Crystal  Symmetry  Case  Method  Remark  Result
Ca₂Rh₃In  #166  -  r²SCAN+D3(BJ)  -  density of states within about 0.2 eV of the Fermi level 0.569 states/eV per atom
AlSnS₂  #166  -  HISS  -  density of states within about 0.2 eV of the Fermi level 0.137 states/eV per atom
CaYPt₄Zn₂  #187  -  r²SCAN+SOC  -  density of states within about 0.2 eV of the Fermi level 0.398 states/eV per atom
Zr₂AgAl  #25  using the Zr₂AgIn cell parameters  PBEsol  -  density of states within about 0.2 eV of the Fermi level 0.784 states/eV per atom; mean Fermi velocity 2.895 10⁵ m/s; Drude plasma energy (mean over directions) 3.540 eV; resistivity times mean free path, ρλ (mean over directions) 15.01 10⁻¹⁶ Ω m²
MgScCu₂  #225  biaxially strained by +2% in the (111) plane, cell otherwise fixed  LDA  -  density of states within about 0.2 eV of the Fermi level 0.749 states/eV per atom; mean Fermi velocity 4.605 10⁵ m/s
Heusler MnNi₂Sb  #225  -  MS2  -  density of states within about 0.2 eV of the Fermi level 0.522 states/eV per atom; mean Fermi velocity 4.885 10⁵ m/s; spin polarisation near the Fermi level -10.73 %; largest spin moment on one atom 3.627 μB
B11 TiAg  P4/nmm  -  HISS  -  density of states within about 0.2 eV of the Fermi level 0.291 states/eV per atom; mean Fermi velocity 4.511 10⁵ m/s
VS₂ (vanadium disulfide)  #186  -  TM  -  density of states within about 0.2 eV of the Fermi level 0.406 states/eV per atom; spin polarisation near the Fermi level 5.92 %; largest spin moment on one atom 0.859 μB
Pd4S  P-421c  +3.6% uniaxial strain along [100]  mBEEF  -  density of states within about 0.2 eV of the Fermi level 0.533 states/eV per atom
Ca₂Pd₂Si  #71  -  r2SCAN  doubtful  density of states within about 0.2 eV of the Fermi level 0.450 states/eV per atom
Ag₂CoAl₃  #123  using the Ir₂CoAl₃ cell parameters  HSE06  -  density of states within about 0.2 eV of the Fermi level 0.258 states/eV per atom
In₂Ga₂N₃Sb  #160  -  HSE06  -  density of states within about 0.2 eV of the Fermi level 0.185 states/eV per atom
IrNiSn₄  #123  -  LDA  -  density of states within about 0.2 eV of the Fermi level 0.363 states/eV per atom
VCo₃Al₂  #123  -2.4% uniaxial strain parallel to [001]  LDA  -  density of states within about 0.2 eV of the Fermi level 1.163 states/eV per atom; spin polarisation near the Fermi level 28.35 %; largest spin moment on one atom 0.357 μB
W₃Ga  #223  -  LDA  -  density of states within about 0.2 eV of the Fermi level 0.371 states/eV per atom
Ta₂TiSi₂C₅  #156  -  OFR2  -  density of states within about 0.2 eV of the Fermi level 0.319 states/eV per atom
ErScO₂  #166  -  PBEsol+SOC  -  density of states within about 0.2 eV of the Fermi level 1.361 states/eV per atom; largest spin moment on one atom 2.516 μB; largest orbital moment on one atom, in size 4.049 μB
IrSnSe4  C2/m  -  vdW-DF3-opt2  -  density of states within about 0.2 eV of the Fermi level 0.664 states/eV per atom
Hf3TaN4  Pmm2  +2.25% uniaxial strain along [100], other dimensions held  rev-vdW-DF2  -  density of states within about 0.2 eV of the Fermi level 0.315 states/eV per atom
Mn3Pb  Fm-3m  -  r²SCAN+rVV10  not the ground state  density of states within about 0.2 eV of the Fermi level 0.881 states/eV per atom; mean Fermi velocity 3.210 10⁵ m/s; spin polarisation near the Fermi level -69.01 %; largest spin moment on one atom 4.080 μB
Ru₃Al₂Si  #123  -  HSE06  -  density of states within about 0.2 eV of the Fermi level 0.364 states/eV per atom; shear modulus (Hill average) 133.8 GPa; Young's modulus (Hill average) 339.9 GPa; elastic constant C11 465.6 GPa; elastic constant C12 140.2 GPa; elastic constant C13 144.1 GPa
CrIr3  Pm-3m  +0.75% biaxial strain in the (110) plane  PBEsol  -  density of states within about 0.2 eV of the Fermi level 0.721 states/eV per atom; mean Fermi velocity 5.581 10⁵ m/s; spin polarisation near the Fermi level 41.00 %; largest spin moment on one atom 1.670 μB; energy relative to the unstrained cell 3.675 meV/atom; mean in-plane stress, positive in tension 5.733 GPa
C15 ZrCo₂  -  -1.6% uniaxial strain parallel to [001]  PBEsol  -  density of states within about 0.2 eV of the Fermi level 1.226 states/eV per atom; Drude plasma energy (mean over directions) 3.877 eV; Drude plasma energy (in the basal plane) 3.884 eV; Drude plasma energy (along c) 3.865 eV; resistivity times mean free path, ρλ (mean over directions) 8.277 10⁻¹⁶ Ω m²; resistivity times mean free path, ρλ (in the basal plane) 8.246 10⁻¹⁶ Ω m²
HfNi₃  #221  -  r²SCAN+SOC  -  density of states within about 0.2 eV of the Fermi level 0.338 states/eV per atom